r²SCAN with HSE06 band edges run on InAlP2 (#115), substitutional Ag impurity at the Al site, optimal growth conditions for doping, Ag at 0 eV and Al at -1.42 eV on a chemical-potential scale where the pure elements are 0 (remark: not converged with the cell's size; not checked against measurements) finished: formation energy (charge +1, Fermi level at VBM) = 1.98 eV
r²SCAN+rVV10 with HSE06 band edges run on alpha-arsenic(III) telluride (#12), substitutional Pt impurity at the As site, Wyckoff 4i, first shell of 6 Te, mean neighbour distance 2.87 Å, at the chemical-potential limit most favourable to the defect (Pt: -1.77 eV, As: -0.02 eV, zero = pure element) (remark: not checked against measurements) finished: formation energy (charge +1, Fermi level at VBM) = 0.52 eV, defect formation energy with EF halfway between the VBM and CBM = 0.90 eV
r²SCAN+rVV10 with HSE06 band edges run on alpha-antimony tritelluride, interstitial Ar, under the most favourable growth conditions for the dopant, Δμ_Ar = 0 eV relative to the elemental phase (remark: an unsure finite-size correction; a lower state may be missing; not converged with the cell's size; not checked against measurements) finished: formation energy (charge +2, Fermi level at VBM) = 2.84 eV, formation energy (charge 0, Fermi level at VBM) = 2.05 eV, defect formation energy with EF halfway between the VBM and CBM = 2.05 eV
r²SCAN with HSE06 band edges run on Ga7AlAs8 (F-43m), Se on As's site, an ordered alloy, on the 16e site with 1 Al + 3 Ga neighbours at a mean 2.45 Å, in the growth that favours it most, with chemical potentials relative to the elements of -1.45 eV for Se and -0.9 eV for As (remark: not checked against measurements) finished: formation energy (charge +1, Fermi level at VBM) = -0.35 eV, defect formation energy with EF halfway between the VBM and CBM = 0.39 eV
r²SCAN with HSE06 band edges run on InAl3P4 (#215), substitutional Gd impurity at the In site, chemically ordered alloy, growth conditions giving the lowest formation energy, Δμ(Gd) = -2.93 eV, Δμ(In) = 0 eV with respect to elemental Gd and In (remark: the defect may not keep this charge in a larger cell; the guest's 4f shell is frozen; not checked against measurements) finished: formation energy (charge +1, Fermi level at VBM) = 2.53 eV, formation energy (charge -1, Fermi level at VBM) = 5.02 eV
r²SCAN with HSE06 band edges run on α-AlF3 (R-3c), Mo on Al's site, in the growth that favours it most, with chemical potentials relative to the elements of 0 eV for Mo and -5.07 eV for Al (remark: not checked against measurements) finished: formation energy (charge -2, Fermi level at VBM) = 20.57 eV
r²SCAN with HSE06 band edges run on zinc-blende GaP (F-43m), Br on P's site, in the growth that favours it most, with chemical potentials relative to the elements of -1.31 eV for Br and -1.05 eV for P (remark: not checked against measurements) finished: formation energy (charge +2, Fermi level at VBM) = -0.17 eV, formation energy (charge +1, Fermi level at VBM) = 1.38 eV, formation energy (charge 0, Fermi level at VBM) = 3.28 eV, formation energy (charge -1, Fermi level at VBM) = 5.58 eV, formation energy (charge -2, Fermi level at VBM) = 7.85 eV, formation energy (charge -3, Fermi level at VBM) = 10.89 eV
r²SCAN with HSE06 band edges run on B-tantalum(V) oxide (#15), substitutional Ti impurity at the Ta site, optimal growth conditions for doping, Ti at -7.8 eV and Ta at -8.07 eV on a chemical-potential scale where the pure elements are 0 (remark: not checked against measurements) finished: formation energy (charge +1, Fermi level at VBM) = 1.03 eV, formation energy (charge 0, Fermi level at VBM) = 2.10 eV